First-principles data

Formula	Space group	Method	Width of the energy window where the principal components of Re ε differ in sign [eV]	Chroma √(a*² + b*²)	L*	Redness (a*)	CIELAB b*	Minimum plasma energy over polarizations [eV]
ZrCu8In3	R3m	r²SCAN+rVV10	0.00	5	84.7	0.00	5	3.42
Be2 Mn1 Rh1	#225	r²SCAN	0.00	0.0	78	0.00	0.0	6.06
gamma-MoC	-	r²SCAN	0.02	5	75.6	1	-5	3.76
FeTi6N4	Cmcm	r²SCAN+rVV10	0.00	3	78	2	2	2.69
LiMgIn	P3m1	r²SCAN	0.00	8	87	-2	-8	4.88
Au7 Cs2 Rb1	#65	r²SCAN	0.00	12.5	66	1	-12	2.44
Te6 Zr5	#164	r²SCAN	0.00	6	70.6	-2	5	1.20
ScTiAs	I4/mmm	r²SCAN	0.00	8	73.6	1	8	1.91
La4 Sn1 Te3	#139	r²SCAN+rVV10	0.00	7	63	0.00	7	3.40
Cd1 Li1 Sr3	#63	r²SCAN+rVV10	0.00	16	79	8	13	2.81
Sr5Al6	P-6m2	r²SCAN	0.00	3	77.3	-1	3	2.39
Ga1 Si1 Ta4	#97	r²SCAN	0.00	1	77	0.00	1	2.68
Co2 Hf2 Si3 Zr1	#63	r²SCAN	0.00	2	74	2	2	2.14
Ni8Ge	I4/mmm	r²SCAN+rVV10	0.00	4	85	-1	4	5.37
Ni2In-type MnPtGa	-	r²SCAN	0.00	6	77	-3	6	6.56
Mn3As	Cmcm	r²SCAN	0.00	5	74	-2	4	0.61
Ni1 P2 Ti1	#62	r²SCAN	0.00	4	74.8	-1	4	2.79
Ge2 Nb1 Zr2	#127	r²SCAN	0.00	3	73	3	1	3.26
Ba12 In3 O4	#204	r²SCAN+rVV10	0.00	1	68	-1	0.0	1.71
Ca1 Cd2 Cu9	#127	r²SCAN	0.00	7	85	6	5	5.14
Sc6RhTe2	P-62m	r²SCAN	0.00	10	72	7	7	1.48
In1 La2 Ni2	#127	r²SCAN	0.00	1	80	0.00	1	3.34
Ge1 Mn1 Rh1	#46	r²SCAN	0.00	5	75	4	-3	2.11
As1 Te1 Y2	#166	r²SCAN	0.40	7	57	-1	-7	3.07
VCo4Ga3	I4/mmm	r²SCAN	0.22	4	77.8	1	-4	1.26
NbB3	C2/c	r²SCAN	0.00	7	79	0.00	7	4.16
Ge1 Nb1 Pt1	#62	r²SCAN	0.00	2	77	0.00	2	2.62
Ca1 In1 Pd1	#189	r²SCAN+rVV10	0.00	18	83	5	17	4.52
Fe1 Mg5 Rh6	#123	r²SCAN	0.00	1	78.4	0.00	0.0	3.78
trigonal Cr5S6	-	r²SCAN	0.00	2	61	1	2	1.69
Fe1 P1 Ta1	#62	r²SCAN	0.00	3	78.8	2	2	1.63
Mo1 Ta2	#139	r²SCAN+rVV10	0.00	2	78	1	2	5.31